First-principles data

1. Cd5HgS3Se3 in Cm: GGA-PBEsol hole eff. mass (directional harmonic avg.) 0.128 m_0, formation energy referenced to the R3m phases of Hg2SSe and Cd2SSe 4.652 meV per atom